{"compound": "rhombohedral ordered SrS0.5Se0.5", "space_group": "R3m", "method": "vdW-DF3-opt1", "volume [Å³/atom]": 28.3}
{"compound": "monoclinic K2Ag2ThS4", "space_group": "C2/m", "system": "+1.6% uniaxial strain along [100], other dimensions held", "method": "SevenNet-0 (machine-learned potential)", "remark": "without LO-TO splitting", "top optical phonon [cm-1]": 266}
{"compound": "tetragonal Li2CdSiSe4", "space_group": "I-4", "method": "DFT (PBEsol)", "lowest optical phonon at the zone centre (negative if imaginary) [cm⁻¹]": 52.28, "mean electronic relative permittivity": 5.596, "long-wavelength refractive index (mean over directions)": 2.365, "birefringence (extraordinary less ordinary index)": 0.083}
{"compound": "tetragonal NiZnGa", "space_group": "P42/mmc", "method": "r2SCAN meta-GGA", "phonon-limited resistivity at 300 K [μΩ cm]": 7.0}
{"compound": "orthorhombic Al3GaSb2Bi2", "space_group": "Fmm2", "method": "MACE-MPA-0 (machine-learned potential)", "bulk modulus [GPa]": 50}
{"compound": "monoclinic MgCu2SiS3Se", "space_group": "Cm", "method": "r2SCAN meta-GGA", "lowest optical phonon at the zone centre (negative if imaginary) [cm⁻¹]": 76.51}
{"compound": "hexagonal BaPtZn", "space_group": "P63/mmc", "method": "SevenNet-l3i5 (machine-learned potential)", "shear modulus (Hill average) [GPa]": 13.00, "Young's modulus (Hill average) [GPa]": 36.10, "elastic constant C11 [GPa]": 80.67, "elastic constant C12 [GPa]": 64.23, "elastic constant C13 [GPa]": 41.11, "elastic constant C33 [GPa]": 56.87}
{"compound": "orthorhombic Mg2Cu3PtZn6", "space_group": "Imm2", "method": "SevenNet-l3i5 (machine-learned potential)", "energy of formation [eV/atom]": -0.24}
{"compound": "tetragonal BaCd2AgGe", "space_group": "I4mm", "method": "PET-MAD-S 1.6 (machine-learned potential)", "energy of formation [eV/atom]": -0.38}
{"compound": "tetragonal AgPt5", "space_group": "P4/mmm", "method": "DFT (PBEsol)", "phonon-limited resistivity at 300 K [μΩ cm]": 14.3}
{"compound": "ZrV2C", "space_group": "P63/mmc", "method": "SCAN+rVV10", "density of states within about 0.2 eV of the Fermi level [states/eV per atom]": 1.225}
{"compound": "cubic ordered AgCl0.75Br0.25", "space_group": "Pm-3m", "method": "AM05", "calculated band gap [eV]": 0.59}
{"compound": "orthorhombic Cu2HgPbSe2Te2", "space_group": "Fmm2", "method": "DFT (PBEsol)", "volume [Å³/atom]": 27.5}
{"compound": "monoclinic TiSiC2", "space_group": "Cm", "method": "r2SCAN meta-GGA", "mean electron mass [m_e]": 0.66}
{"compound": "orthorhombic VPSe", "space_group": "Immm", "system": "on the lattice of NbPSe", "method": "PBEsol+DMFT", "calculated band gap [eV]": 0.00}
{"compound": "TaCuCo4", "space_group": "F-43m", "method": "DFT (PBEsol)", "density of states within about 0.2 eV of the Fermi level [states/eV per atom]": 1.331, "spin polarisation near the Fermi level [%]": -53.40, "shear modulus (Hill average) [GPa]": 103.3, "Young's modulus (Hill average) [GPa]": 271.4, "elastic constant C11 [GPa]": 367.5, "elastic constant C12 [GPa]": 181.2}
{"compound": "cubic tin(IV) sulfide", "space_group": "Fd-3m", "system": "-3.6% uniaxial strain along [001]", "method": "HSE06 hybrid DFT", "volume [Å³/atom]": 23.3}
{"compound": "GaAlSb2", "space_group": "C2/m", "method": "r2SCAN meta-GGA", "remark": "without LO-TO splitting", "top optical phonon [cm-1]": 330}
{"compound": "monoclinic Au2N2C2SO", "space_group": "Pm", "system": "+1% biaxial strain in the (001) plane", "method": "r2SCAN+D3(BJ)", "remark": "without LO-TO splitting", "top optical phonon [cm-1]": 2264}
{"compound": "tetragonal Ti2PtAg", "space_group": "P4/mmm", "method": "DFT (PBEsol)", "volume [Å³/atom]": 15.5}
{"compound": "monoclinic Ta2S5", "space_group": "C2/c", "method": "AM05", "mean electron mass [m_e]": 0.23}
{"compound": "pyrite palladium diselenide", "system": "+0.75% biaxial strain in the (001) plane", "method": "r2SCAN meta-GGA", "energy relative to the unstrained cell [meV/atom]": 0.655, "mean in-plane stress, positive in tension [GPa]": 0.639}
{"compound": "trigonal TaCo2Sb2", "space_group": "P-3m1", "method": "RPA@r2SCAN", "energy of formation [eV/atom]": -0.03}
{"compound": "orthorhombic ordered In0.5Al0.5S", "space_group": "Ima2", "method": "DFT-LDA", "volume [Å³/atom]": 22.3}